DFT results

Calculations on nitrogen hopping between interstitial positions in IrO2 (P4_2/mnm, #136) (N_O at rest (O ejected), p(NH3) = p(H2) = 1 bar, infinite dilution, compound formation suppressed) with r2SCAN + harmonic transition-state theory (remark: not checked against measurements) yield a base-10 logarithm of the permeability in atoms per meter per second at 100 °C of -72.0, a base-10 logarithm of the permeability in atoms per meter per second at 400 °C of -29.1 and a base-10 logarithm of the permeability in atoms per meter per second at 800 °C of -9.1.
With PBE0-D3(BJ)//ωB97X-D3(BJ), we obtain for the gas-phase ligand exchange Ti(N(CH3)2)3Cp + Si2H6 → TiH(N(CH3)2)2Cp + CH3N(CH3)SiH2SiH3 (remark: not checked against measurements) a H(TS) − H(separated reactants) at 298 K on the singlet (S = 0) surface of 45.4 kJ mol⁻¹.
With DD-r2SCAN, we obtain for a titanium–vacancy defect pair (Ti_Ga–v_Ga) in beta-Ga2O3 (lowest-energy configuration for each charge state) (remark: the spin is unsure; not checked against measurements) a charge-state +1 relaxation volume, Fermi level pinned to the valence band edge of 0.2 Å^3 and a defect relaxation volume in charge state +1 at EF = E_CBM of 7.4 Å^3.
With PBEsol on r2SCAN geometries, we obtain for a nickel-for-aluminum substitution in Ru2Al3 (I4/mmm, #139) (most favorable crystallographically distinct site, rich conditions limited only by the pure elements or spontaneous vacancies, no other intermetallics or compounds included) (remark: not checked against measurements) a solution energy of Ni under Ru-rich conditions, relative to bulk Ni of 0.47 eV and a solution energy of Ni under Al-rich conditions, relative to bulk Ni of 1.59 eV.
With r2SCAN+rVV10, we obtain for a surface O atom (bonded to H and Al, and to Al of the adsorbate; level with the adsorbate-free surface's top heavy atom; one of 3 alike) beside intact adsorbed AlCl3 on OH-terminated AlN(0001) with H2O replacing OH on one in four of the top Al atoms (θ = 1.00 nm⁻²) (remark: the slab has an unscreened polarization field; the surface is metastable, as it has a lower form; a bond of the surface opens) a r(O-H) of 0.97 Å, a r(O-Al) of 1.77 Å and a surface–adsorbate O–Al bond length of 1.96 Å.
Calculations on a molybdenum-for-vanadium substitution in V2N (P-31m, #162) with optB86b-vdW on r2SCAN geometries (remark: not checked against measurements) yield a heat of solution of molybdenum (references: bulk Mo and bulk V) of 1.09 eV.
Calculations on an ordered monolayer of the carboxylic acid C7H5F9O2 (R-COOH → RCOO* + ½ H2, R = 1H,1H,2H,2H-perfluorohexyl) on adsorbate-free Ir(111) surface (Γ = 3.14 molecules nm⁻², 2/cell) with r2SCAN+rVV10 on rev-vdW-DF2 geometries (remark: not checked against measurements; a thicker slab probably binds a little more strongly) yield a SAM formation energy per molecule vs the unfunctionalized surface and gas-phase precursor (negative if exothermic) of -1.47 eV.
With r2SCAN, we obtain for an O atom (bonded to 3 In; 3.88 Å from the defect) at an O vacancy holding one H (charge -1; as H on metal; the missing O was bonded to 4 In; nearest metals In at 1.7 Å, In at 1.9 Å, In at 2.6 Å, In at 2.6 Å and In at 4.0 Å) in amorphous indium gallium zinc oxide with an atomic ratio of In:Ga:Zn = 10:1:1 (remark: not checked against measurements; a learned potential made the glass; it may ionize in a larger cell; metals trap two of the electrons, and in HSE06 such forms are almost never as stable as charge +1; without the cell's charged background, about 0.2 eV higher per unit of positive charge; with the core hole its sign may differ) an initial-state O 1s core-level shift (CLS) from the mean O binding energy in the defect-free film of -0.14 eV and an initial-state ΔBE(O 1s) vs. the same atom without the defect of -0.14 eV.
With LAK on r2SCAN geometries, we obtain for an In atom (bonded to 4 O; to 5 O without the defect; 2.53 Å from the defect) at an O vacancy (charge 0; the missing O was bonded to 2 In and 1 Ga; nearest metals In at 1.8 Å, Ga at 1.8 Å, In at 2.5 Å, Ga at 3.6 Å and Ga at 3.6 Å) in a-In-Ga-O (cation ratio In:Ga = 1:2) (remark: such values missed their lab check, which had only other elements; a learned potential made the glass) a ¹¹⁵In quadrupole coupling C_Q (eQV_zz/h) of -330 MHz.
With rev-vdW-DF2, we obtain for an ordered monolayer of the thiol C6H5F9S (R-SH → RS* + ½ H2, R = 1H,1H,2H,2H-perfluorohexyl) on adsorbate-free Cu(100) surface (remark: not checked against measurements; without the metal adatoms that real thiolates bind; a small difference, which magnifies errors) a reaction energy ΔEr per molecule inserted into the monolayer (from 2.25 to 2.63 molecules/nm², negative if downhill) of -1.8 eV and a reaction energy ΔEr per molecule inserted into the monolayer (from 2.63 to 3.16 molecules/nm², negative if downhill) of -1.6 eV.
Calculations on atomic N adsorbed on bare tetragonal SrTiO3(001), SrO-ended (coverage 0.83 per nm²) with r2SCAN+rVV10 (remark: not checked against measurements; the real surface's reconstruction is left out; a bond of the surface opens) yield an E_ads (negative for stable adsorption) of -2.21 eV and an E(adsorbate/surface) − E(surface) − ½E(N2) of 2.59 eV.
Calculations on the reaction Co(tmeda)Cl2* → Co(CH3N(CH2)CH2CH2N(CH3)CH3)Cl2* + H* on Si-terminated CoSi2(111) precovered with 5.4 CH3 per nm² (1.49 nm² cell, tmeda: tetramethylethylenediamine) with harmonic transition-state theory on rev-vdW-DF2 (remark: this method missed its lab check on clean surfaces' barriers; the surface itself rearranges; may be too fast, as any rise to the separated fragments isn't counted) yield a log10 kf(200 °C) in s⁻¹ of -1.2, a log10 kf(300 °C) in s⁻¹ of 1.2 and a log10 kf(400 °C) in s⁻¹ of 2.9.